Computed values

orthorhombic MnIr₂ (space group Cmmm, no. 65), +3.6% strain applied along the [010] axis by PBEsol+SOC → net magnetic moment μ 0.84 Bohr magnetons per atom
tetragonal MgAl₂Te₄ (space group P4̄2m, no. 111) by PBEsol → polarization-averaged long-wavelength refractive index 2.728